Within DFT-LDA, a N1 Sc2 Sn2 Ti2(001) slab (I4/mmm) (7.4 Å thick layer) is found to have a calculated band gap of 0.0 eV.

Ga2 Mg1 Pt2 Zn2 (R-3m) was studied in HSE06 hybrid DFT, where its calculated band gap equals 0.0 eV.

an Au3 Ge2(010) slab (P-1) (21.0 Å thick layer) was studied in DFT-LDA, where its calculated band gap equals 0.0 eV.

Within AM05, a Fe2 La2 N1 P2(110) slab (C2/m) (6.9 Å thick layer) is found to have a calculated band gap of 0.0 eV.

Within DFT (PBEsol), GaAl4P4Sb (C2) is found to have a calculated band gap of 0.6 eV.

ordered Al2Se1.5S1.5 (Cm) was studied in r2SCAN+rVV10, where its calculated band gap equals 2.7 eV.

Within HISS, the (001) surface of CsLiI2 (P4/nmm) (10.5 Å film) is found to have a calculated band gap of 4.8 eV.

Within DFT (PBEsol), Ag2 Pt3 (P-3m1) is found to have a calculated band gap of 0.0 eV.